DFT results

Within HSE06-D3(BJ)//r2SCAN+rVV10, the reaction N-H* + Ti(NMe2)4 → N-Ti(NMe2)3* + HNMe2 (first ligand exchange) on β-Si3N4(0001) with 6.0 NH2 and 6.0 NH per nm² (1.50 nm² cell) (remark: r2SCAN+rVV10 missed its lab check on barriers; includes a rearrangement after desorption) is found to have an overall barrier (largest rise from any state to a later one, desorption included) of 1.24 eV. Experiment gives Si (Fd-3m) a defect level below the conduction band of 0.11 eV (for Mg, double donor, first level, interstitial Mg, absorption and ESR) and a defect level below the conduction band of 108 meV (single crystal, for Mg, interstitial double donor, neutral Mg0 (0/+), optical absorption). Within DD-r2SCAN, magnesium at an interstitial site in Si (overall spin moment 0 μB when the defect charge is +2, 1 μB when it is +1) (remark: depends on the cell's size) is found to have a transition level above valence band (+2/+1) of 0.85 eV and a transition level below conduction band (+2/+1) of 0.29 eV. the gas-phase reaction Al(CH3)2Cp → Al(CH2)Cp + CH4 was studied in transition-state theory on CCSD(T)//PBE0-D3(BJ) with Lindemann falloff (remark: the same calculation in ωB97M-V missed its lab check on main-group rates), where its log10 of the rate constant in s⁻¹ (300 °C, in 100 Pa of N2) equals -15.5. Within optB88-vdW//rev-vdW-DF2, the reaction 4 CoAl(s) + [Al(N(CH3)2)3]2(g) → 6 AlN(s) + 4 Co(s) + 3 C(s) + 9 CH4(g) (remark: this method missed its lab check, putting depositions too far uphill) is found to have an electronic reaction energy of -14.72 eV, a reaction free energy with each gas at 1 bar (200 °C) of -20.23 eV, a reaction free energy with each gas at 1 bar (300 °C) of -21.20 eV and a reaction free energy with each gas at 1 bar (400 °C) of -22.15 eV. rutile-phase TiO2 in which, per 8 formula units, W occupies 2 of the Ti sites and 1 Ti site is left empty (lowest in energy of the arrangements tried, relaxed to σ_ij = 0, C2/m space group) was studied in HSE06 on r2SCAN+rVV10 geometries (remark: not checked against measurements; its symmetry isn't settled), where its calculated band gap equals 3.4 eV. the aqueous cleavage of the Si-N bond of Si(NHSiH3)3-NH2 (a cluster model of silicon nitride) by acid hydrolysis with H3O⁺ (3 further explicit waters, etchant at 1 mol/L, associative path) was studied in r2SCAN-D4/SMD//B3LYP-D4 (remark: this method missed its lab check), where its Gibbs energy of the reactant complex relative to the separated reactants (25 °C) equals -14.0 kJ/mol, its Gibbs energy of the first transition state relative to the separated reactants (Si-O forms, 25 °C) equals 17.2 kJ/mol, its Gibbs energy of the intermediate relative to the separated reactants (adduct, 25 °C) equals 0.2 kJ/mol, its Gibbs energy of the second transition state relative to the separated reactants (Si-N breaks and H transfer, 25 °C) equals 13.3 kJ/mol and its Gibbs energy of the product complex relative to the separated reactants (25 °C) equals -75.4 kJ/mol. Within rev-vdW-DF2, an ordered monolayer of the thiol C8H18S (R-SH → RS* + H*, R = octyl, H* on a surface anion) on bare α-Al2O3(0001) slab (areal density 5.11 nm⁻², 1-molecule supercell) (remark: this kind of calculation missed its lab check; such tilts were far too large) is found to have a tilt of the tails from the surface normal of 30 degrees. Within RPBE//rev-vdW-DF2, the reaction 1/2 [IrCl3]2(g) + 3/2 HCHO(g) → Ir(s) + 3/2 CO(g) + 3 HCl(g) (remark: this method missed its lab check, putting depositions too far uphill) is found to have an electronic reaction energy of -1.30 eV, a reaction free energy with each gas at 1 bar (200 °C) of -3.14 eV, a reaction free energy with each gas at 1 bar (300 °C) of -3.47 eV and a reaction free energy with each gas at 1 bar (400 °C) of -3.80 eV. The initial uptake of HfCl4 after the inhibitor pyridine (100 Pa; a full layer wherever it stays) on bare TiN(100) versus amorphous SiO2 with 4.1 OH per nm² (P_prec = 10 Pa) was studied in transition-state theory on r2SCAN+rVV10 (no better than guessing on published processes) (remark: this method missed its lab check on sticking probabilities; first steps on ideal surfaces, not a film's selectivity; one patch of a glass that a learned potential made; the slab has a lower form; this approach missed its lab check on selectivity; uptake on TiN(100) is rough), where its log10 of the uptake rate on TiN(100) over that on SiO2 (150 °C) equals -17.8. Within r2SCAN meta-GGA, an O vacancy in amorphous In-Ga oxide (In:Ga = 1:2) (mean over O sites bonded to 3 In) (remark: a learned potential made the glass; not checked against measurements) is found to have an energy relative to the average O site (charge +2) of 0.18 eV. A C atom (in C9H15Pt; bonded to 2 H and C, and to Ru of the surface) of the adsorbed product of the step Pt(MeCp)Me3 → C9H15Pt* + H* (Pt(MeCp)Me3 dissociates at a C-H bond of the ring's methyl) on bare (0001)-oriented ruthenium surface (at a coverage of 0.99/nm²) was studied in RPBE ΔSCF on r2SCAN+rVV10 geometries (remark: its lab check passed, but had no case like this; the product may have lower forms), where its core-level C 1s binding energy (from the Fermi level, calibrated to one measured line) equals 283.73 eV. dissociative electron attachment to gas-phase SO2Br2 yielding SO2Br⁻ + Br was studied in B2GP-PLYP-D3(BJ)//ωB97X-D3(BJ) (remark: not checked against measurements), where its thermochemical threshold energy at 0 K equals -2.38 eV.